[the study of doping limits (r2SCAN+rVV10, against HSE06's band edges)] Sn2GeO6 (space group Pbcn): p-type pinning level E_pin − E_VBM = 1.21 eV, n-type doping limit below the CBM = -1.91 eV
[r2SCAN+rVV10] LiSr4BiTe3 (space group P4/nmm), (001) facet: surface energy γ = 0.42 J/m²
[DFT (r2SCAN)] MgNi5P2 (space group Immm): mass per unit volume = 6.53 g/cm³, E_hull (compound itself excluded from the hull) = 27 meV per atom, cohesive energy (E_coh) = 4.46 eV atom⁻¹, density of states at the Fermi level = 0.59 per eV per atom
[DFT (r2SCAN)] PbSiC2 (space group P3m1): magnetic moment = 0.00 μ_B/atom
[DFT (r2SCAN)] luzonite-type Ga3AlAs4, (331) facet (remark: may be polar): surface energy γ = 0.96 J/m²
[DFT (r2SCAN)] NbS2I2 (space group C2/m): shear modulus = 9 GPa, modulus of elasticity = 22 GPa
[revTPSS] Pd5Tl3 (space group Pmma): volume = 17.9 Å^3/atom
[DFT (LDA)] Cs3LaF6 (space group Ia-3), compare: mixture: DFT-LDA atomic volume = 25.09 Å^3/atom, energy of formation ΔEf (DFT-LDA) = -3.436 eV atom⁻¹
[r2SCAN+D4] BiScO2(OH)2 (space group Cm): shear modulus = 26 GPa, modulus of elasticity = 72 GPa
[DFT (r2SCAN)] Sc2Te2Se (space group Immm): B0 = 44 GPa
[DFT (r2SCAN)] Pd9B2 (space group P-31m): shear modulus = 40 GPa, modulus of elasticity = 111 GPa
[r2SCAN+U] Sc3IrMo4O16 (space group Immm): magnetic moment = 0.00 μ_B/atom
[DFT (r2SCAN)] SnSe2 (space group Pna21): calculated Eg (direct) = 1.59 eV; vs measured: SnSe2 (phase not stated): smallest direct gap = 1.97 eV (single crystal, 77 K, allowed direct transitions, n-type, optical absorption)
[DFT (r2SCAN)] NiCuSb2 (space group Pnnm), (120) surface, no spin: surface energy γ = 0.63 J/m²
[r2SCAN+rVV10] In7Te8I5 (space group P1): calculated band gap Eg = 1.42 eV
[r2SCAN+U] Li3FeAl2O6 (space group I-42d): mass per unit volume = 3.01 g/cm³, E_hull (compound itself excluded from the hull) = 48 meV per atom
[DFT (r2SCAN)] YPd6Sn (space group Fm-3m): E_f = -0.68 eV atom⁻¹
[DFT (r2SCAN)] MnCu3 (space group Pm-3m): E_f = 0.01 eV atom⁻¹
[DFT (r2SCAN)] Zn6Be21GeTe28 (space group R3): calculated band gap Eg = 1.38 eV
[DFT (r2SCAN)] Ag7MnTiV7O8F32 (space group P1): shear modulus = 13 GPa, modulus of elasticity = 35 GPa
[G0W0 with spin-orbit coupling] TlBi15O8F32 (space group P1): calculated band gap Eg = 4.97 eV
[DFT (r2SCAN)] KPt2Sn (space group Pmmn): volume = 24.5 Å^3/atom
[hybrid DFT (HSE06)] Li5TaO5 (space group C2/m): calculated Eg (direct) = 5.52 eV
[r2SCAN+rVV10] CsTa3Te3 (space group P21/m): specific surface energy of the easiest face in its most favourable termination = 0.25 J/m²